DFT results

crystal	symmetry	case	measured	method	remark	result
UAu2Al2	Cmme	neutral Au-on-U antisite (AuU), 30-atom cell	-	PBEsol	not the ground state	density of states within about 0.4 eV of the Fermi level 1.440 states/eV per atom; spin polarisation near the Fermi level 64.01 %; net spin moment of the cell 12.79 μB; largest spin moment on one atom 2.265 μB
Pb4SnS3Se2	Imm2	-	-	HISS	-	calculated widest gap near the Fermi level 0.637 eV; calculated gap between filled and empty levels 0.637 eV
Ir2MnTe6	-	(010)-oriented slab, about 8 Å thick (on the ordered crystal's own axes), with Ru for the outermost Ir	-	PBEsol	-	mean distance to the nearest neighbour 2.529 Å; height between the outermost atoms 6.153 Å; distance from a replaced site to the nearest atom of the rest of the film 2.466 Å
(010) AuSnSbTe3 surface	P21/m	8.6 Å film	-	HSE06	doubtful: it includes the strain energy of another functional's geometry	surface energy 0.1 J/m²
lead sulfide (PbS)	P21/m	(010)-oriented surface, 4.0 Å film	-	PBEsol	-	surface energy 0.2 J/m²
Zr2V3Ir	P63/mmc	-	-	HSE06	-	density of states within about 0.4 eV of the Fermi level 0.606 states/eV per atom
ZrTaPtGe2	Cm	-	-	r²SCAN	-	elastic Debye temperature 276.9 K
HfTi4N	P-1	Fe replacing Ti (FeTi) (14-fold site), 1 in 24	-	HSE06	-	density of states within about 0.4 eV of the Fermi level 0.511 states/eV per atom; spin polarisation near the Fermi level 2.16 %; net spin moment of the cell 3.413 μB; largest spin moment on one atom 2.837 μB
La2Ir3RhGe4	P-4m2	neutral H interstitial, 30-atom cell	-	PBEsol	-	density of states within about 0.4 eV of the Fermi level 0.541 states/eV per atom
wolframite-type magnesium tungstate	-	-	formation enthalpy = -345.2 kcal/mol (298 K)	LAK	doubtful: it includes the strain energy of another functional's geometry	formation energy -2.7 eV per atom
In5AlAs3Sb3	Pm	neutral In vacancy (VIn) (site 2 of 5), 24-atom cell	-	r²SCAN	-	calculated gap between filled and empty levels 0.000 eV
AuCoS2	P2/c	-	-	r²SCAN	-	lattice constant a 6.783 Å; lattice constant b 3.361 Å; lattice constant c 5.880 Å